Calculated properties

## alpha-Ti2Be17, r²SCAN geometry
HSE06 + Boltzmann transport with a constant mean free path results
remark: the same calculation in r2SCAN missed its lab check
initial slope dρ_H/dB of the ordinary Hall resistivity for B ∥ a at 295 K (negative if electron-like): 3.85 ×10⁻¹⁰ m³/C
low-field ordinary Hall coefficient R_H at 295 K for B ∥ c: 2.17 ×10⁻¹⁰ m³/C
ordinary R_H at 295 K (low-field limit, directional average, negative if electron-like): 3.29 ×10⁻¹⁰ m³/C

## gas-phase dissociative ionization e⁻ + NiPr → iPr + N⁺ + 2 e⁻, parent molecule: isopropylnitrene
ωB97M-V//ωB97X-D3(BJ) results
remark: not checked against measurements
thermochemical onset at 0 K: 17.67 eV

## gas-phase reaction HN(CH3)2 + Si(NH2)4 → NH3 + Si(NH2)3(N(CH3)2), second reactant: a molecular model of an amino group; surface modeled: silicon nitride
ωB97X-D3(BJ) results
entropy of activation at 298 K and 1 bar (singlet pathway, from separated reactants): -177.7 J/(mol K)
zero-point energy correction to the activation enthalpy from separated reactants (singlet pathway): -3.4 kJ/mol

## ZrO2 in the tetragonal P42/nmc phase with 6.25% anion-site N substitution and compensating vacancies on 3.12% of the O sites, no applied stress or strain, modeled with a Zr32O58N4 cell
hybrid DFT (HSE06) results
remark: the same calculation in r2SCAN+rVV10 missed its lab check
one third of the trace of the static dielectric tensor at fixed strain: 46.2
smallest principal static relative permittivity, strain-clamped: 21.4
intermediate principal component of the static permittivity tensor (clamped): 52.3
highest principal component of the static clamped-strain permittivity: 65.0

## pristine C54-TiSi2(001), reaction Hf(NMe2)4 → C8H23HfN4* + H* (by C-H scission; Hf(NMe2)4 = tetrakis(dimethylamido)hafnium) at a full inhibitor layer of butylphosphonic acid (bound by BuPO3H2 → PC4H10O3* + H*; 3.8 per nm²), 1.57 nm² surface unit cell
r2SCAN+rVV10 results
remark: an unconfirmed saddle; the slab has a lower form
Bader charge of the reacting Ti atom at the transition state: 1.46 e
Bader charge of the reacting Si atom at the transition state: -0.55 e
Bader charge of the reacting C atom at the transition state: 0.61 e
Bader charge of the reacting H atom at the transition state: -0.37 e

## an isolated pair of neutral I and Os atoms, lowest electronic state found, relative to the separate atoms
scalar-relativistic r2SCAN results
remark: not checked against measurements; lacks spin-orbit coupling, which matters here
E_int at R = 1.2 Å: 134.7 eV
E_int at R = 1.3 Å: 87.60 eV
E_int at R = 1.4 Å: 56.50 eV
E_int at R = 1.5 Å: 35.89 eV
E_int at R = 1.6 Å: 22.23 eV
E_int at R = 1.8 Å: 6.905 eV

## amorphous HfO2 with 6.7 OH per nm², reaction [C4H9O3P]H* + HfCp(NMe2)3 → [C4H9O3P]Hf(C5H5)(NMe2)2* + HNMe2 (HfCp(NMe2)3 = (cyclopentadienyl)tris(dimethylamido)hafnium) at a full inhibitor layer of butylphosphonic acid (bound by BuPO3H2 + OH* → PC4H10O3* + H2O; 3.3 per nm²), less one molecule per cell,, 1.19 nm² cell, gas at 10 Pa
transition-state theory on HSE06-D3(BJ)//r2SCAN+rVV10 results
remark: not checked against measurements; from a constrained structure, not a true saddle; one patch of a glass that a learned potential made; with estimated vibrations
base-10 logarithm of the per-site net rate in s⁻¹ at 150 °C, assuming no competing reactions: 1.1
base-10 logarithm of the per-site net rate in s⁻¹ at 250 °C, assuming no competing reactions: -0.4
base-10 logarithm of the per-site net rate in s⁻¹ at 350 °C, assuming no competing reactions: -1.5

## an N vacancy near the interface of Si4O5N2 on Si(001), 1.7 Å into the amorphous Si4O5N2 from interface 1, at a site bonded to 3 Si
HISS results
remark: one site in one model; a lower state of another sort isn't counted; not converged with the cell's size; the same calculation in HSE06 missed its lab check
effective Hubbard correlation energy U of the defect at charge 0: -1.12 eV

## OH-terminated amorphous SiO2 (4.1 OH nm⁻²), reaction O-H* + MoO2Cl2 → O-MoO2Cl* + HCl at a full inhibitor layer of hexamethyldisilazane (bound by SiMe3(NHSiMe3) + H* → SiC3H9* + SiC3H11N; 2.8 per nm²), less one molecule per cell,, 1.45 nm² supercell, gas pressure 10 Pa
transition-state theory on r2SCAN+rVV10 results
remark: not checked against measurements; one patch of a glass that a learned potential made; the slab has a lower form; with estimated vibrations
log10(k_des/s⁻¹) of the gaseous product at 400 °C: 12.0
log10 of the reaction probability at 400 °C: -5.9

## second transition state in the aqueous oxidation of the Ge-Ge bond of GeH(GeH3)(OH)-GeH3 (a cluster model of germanium) by peracetic acid, 3 further explicit waters, etchant at 1 mol/L, multistep oxidation; at this point: 2 H transfers
B3LYP-D4/C-PCM results
d(Ge–Ge) for the bond to the leaving group: 2.437 Å
imaginary-mode frequency ν_i (magnitude): 329 cm^-1

## titanium-doped ZrO2 in the polar Pca2_1 phase, Ti on 6.25% of cation sites, (111) growth plane, -3% biaxial strain, disorder represented by a single quasi-random Zr30Ti2O64 supercell
r2SCAN+rVV10 results
effective coordination number of Ti: 6.2
mean bond length around Ti: 2.012 Å
effective coordination number of Zr: 6.7
mean bond length around Zr: 2.122 Å
effective coordination number of O: 3.4
mean bond length around O: 2.112 Å

## second transition state in the aqueous cleavage of the Si-N bond of Si(NH2)2(OH)-NHSiH3 (a cluster model of silicon nitride) by two HF, 3 further explicit waters, etchant at 1 mol/L, its parts already together, associative path; at this point: 3 H transfers
ωB97M-V/SMD//B3LYP-D4 results
Si–N(leaving group) Wiberg bond index: 0.76
charge of the central Si in Knizia's intrinsic atomic orbital scheme: 1.82 e
IAO partial charge of the leaving nitrogen atom: -1.19 e

## NH2 on Ru(10-15) with 8.9 preadsorbed O atoms per nm², 1.35 nm² surface supercell
RPBE//rev-vdW-DF2 results
remark: the same calculation in rev-vdW-DF2 missed its lab check on clean surfaces; the layer rearranges into a higher form than its reference, and a lower one may exist; the search may have missed a lower arrangement of the layer
formation energy ΔE_f with respect to gaseous NH3 and H2: -0.51 eV
coverage-induced change in adsorption energy from the clean surface (positive if weaker): 0.32 eV

## neutral Sr atom interacting with a neutral Sb atom in vacuum, classical trajectories on the repulsive branch of the lowest potential curve found, at the stated c.m. energy
scalar-relativistic Hartree-Fock results
remark: not checked against measurements
diffusion cross-section Q⁽¹⁾ at E = 100 eV: 5.67 Å²
diffusion cross-section Q⁽¹⁾ at E = 300 eV: 3.42 Å²
diffusion cross-section Q⁽¹⁾ at E = 1000 eV: 1.86 Å²
diffusion cross-section Q⁽¹⁾ at E = 3000 eV: 0.981 Å²

## O-site vacancy in amorphous quaternary In–Ga–Zn–O, In:Ga:Zn = 4:1:1, sample of 21 electron-trapping sites, Fermi energy at the conduction band edge
HSE06 (relaxed in HSE06) results
remark: a learned potential made the glass; not checked against measurements
proportion of sites with a stable charge of +2: 95 %
proportion of sites with a stable charge of 0: 5 %

## a-InGaZnO4, O atom (bonded to 1 In, 2 Ga and 1 Zn; 2.59 Å from the defect) at interstitial H (charge -1; as a hydroxyl; nearest metals Ga at 2.4 Å, Ga at 2.5 Å, Ga at 2.7 Å, In at 2.8 Å and Ga at 2.9 Å)
DFT (r2SCAN) results
remark: such values missed their lab check; a learned potential made the glass; it may ionize in a larger cell; metals trap two of the electrons, and in HSE06 such forms are almost never as stable as charge +1
C_Q(¹⁷O): 2.39 MHz
EFG asymmetry parameter η: 0.54

## β-Ga2O3 (010), clean surface, ligand transfer O* + SiF4 → O-SiF3* + F*, which hands F to a top Ga atom (originally bonded to 3 O), surface unit cell of 1.37 nm²
r2SCAN+rVV10 results
remark: the surface is metastable, as it has a lower form
F-Ga distance of the newly formed bond in the product: 1.74 Å
Si-O distance of the newly formed bond in the product: 1.68 Å

## ClF3 on amorphous Al2O3 with 7.2 OH/nm², molecularly adsorbed at 0.90 per nm²
HSE06-D3//r2SCAN+rVV10 results
remark: not checked against measurements; one small patch, and a learned potential made the glass; the surface is metastable, as it has a lower form; at best metastable, as a reacted form is lower in r2SCAN+rVV10
E_ads (negative for stable adsorption): -0.88 eV

## O-site N dopant in amorphous InGaZnO (In/Ga/Zn = 3/1/1), four-coordinate oxygen site, bonds before substitution 1.96, 2.06 and 2.14 Å to Zn and 2.08 Å to In, ε_F at the CBM, ½N2 and ½O2 as references
DFT (r2SCAN) results
remark: a learned potential made the glass; not checked against measurements, and a related check on crystals missed; a single hole may be bound too weakly; one site in one model
E^f (q = 0): 4.27 eV

## boundary in a bicrystal of WC-type TaN twinned on (22-43)
LDA + Landauer transport results
remark: the same calculation in r2SCAN missed its lab check on pure metals' clean boundaries; sensitive to the cell, as the crystal has few channels; its magnetic state is unsure
resistance-area product: 60.6 fΩ m²
mean probability of electron backscattering at the interface: 72.1 %
Landauer conductance per unit area: 0.01189 ×10¹⁵ S/m²

## YAl3N4 (Cm), As on N's site, an ordered alloy, on the 2a site with 4 Al neighbours at a mean 2.02 Å
DD-RSH-CAM results
remark: a lower state may be missing; a further charge may be stable; the carriers may be the host's own; a charge may not be stable
q_max (stable charge states): 4 e

## the reaction HCl* → Cl* + H* on Si-terminated CoSi2(111) precovered with 2.0 Co(Cp) per nm², 1.49 nm² cell
r2SCAN+rVV10//rev-vdW-DF2 results
remark: the same calculation in rev-vdW-DF2 missed its lab check on clean surfaces' barriers; the barrier may be too low, as DFT didn't follow the whole path
activation energy (E_a) relative to the adsorbed reactant state: 0.02 eV
reverse reaction barrier with respect to separately adsorbed products: 1.19 eV

## bare wz-ZnO(10-10), reaction Zn* + 2 HCl(g) + NH3(g) → Zn vacancy holding 2 H + ZnCl2(NH3)(g) at a top Zn atom (originally bonded to 3 O), surface unit cell of 1.34 nm²
ωB97M-V//r2SCAN+rVV10 results
remark: not checked against measurements
total reaction energy per atom removed: -2.16 eV

## Ti3AlC2 (P6_3/mmc)
r2SCAN with spin–orbit coupling results
remark: not checked against measurements
spin-summed Fermi surface area: 15.2 Å⁻²
average Fermi velocity: 4.48 ×10⁵ m/s
Fermi-level DOS per atom: 0.293 states/(eV atom)